Simulation summary

Within r²SCAN, Na2RaSn (Pmmn, no. 59) is found to have an interband ε2 (3 eV) of 7.8 and an interband ε2 (5 eV) of 2.7.
Within r²SCAN, Ti2ZnGe3 (Amm2, no. 38) is found to have an interband ε2 (3 eV) of 19 and an interband ε2 (5 eV) of 14.
Y2InC (R-3m, no. 166) was studied in r²SCAN, where its interband ε2 (3 eV) equals 9.9 and its interband ε2 (5 eV) equals 5.6.
BaIrPd2In4 (R-3m, no. 166) was studied in r²SCAN, where its interband ε2 (0.5 eV) equals 24, its interband ε2 (0.75 eV) equals 26, its interband ε2 (1 eV) equals 27, its interband ε2 (1.25 eV) equals 22, its interband ε2 (1.5 eV) equals 18 and its interband ε2 (2 eV) equals 12.
Within r²SCAN, Ca4Rh3C5 (C2/m, no. 12) is found to have an interband ε2 (0.5 eV) of 18, an interband ε2 (0.75 eV) of 22, an interband ε2 (1 eV) of 13, an interband ε2 (1.25 eV) of 9.0, an interband ε2 (1.5 eV) of 10 and an interband ε2 (2 eV) of 7.0.
CaAg2In5 (Immm, no. 71) was studied in r²SCAN, where its interband ε2 (3 eV) equals 11 and its interband ε2 (5 eV) equals 2.4.
Within r2SCAN+rVV10, Y2GeSb (Cmcm) is found to have an interband ε2 (3 eV) of 14 and an interband ε2 (5 eV) of 9.1.
Within r²SCAN, Hf6CuBi2 (P-62m, no. 189) is found to have an interband ε2 (0.5 eV) of 27, an interband ε2 (0.75 eV) of 25, an interband ε2 (1 eV) of 30, an interband ε2 (1.25 eV) of 25, an interband ε2 (1.5 eV) of 22 and an interband ε2 (2 eV) of 18.
MgAu4ZnAl2 (R-3m) was studied in r²SCAN, where its interband ε2 (3 eV) equals 5.8 and its interband ε2 (5 eV) equals 2.7.
CrGa2 (P4/mmm, no. 123) was studied in r²SCAN, where its interband ε2 (3 eV) equals 22 and its interband ε2 (5 eV) equals 11.
Mg8Pd2Al (C2/m, no. 12) was studied in r²SCAN, where its interband ε2 (0.5 eV) equals 125, its interband ε2 (0.75 eV) equals 84, its interband ε2 (1 eV) equals 71, its interband ε2 (1.25 eV) equals 47, its interband ε2 (1.5 eV) equals 32 and its interband ε2 (2 eV) equals 13.
Ba3Pd2Ga4 (P-6m2, no. 187) was studied in r²SCAN, where its interband ε2 (3 eV) equals 8.1 and its interband ε2 (5 eV) equals 5.8.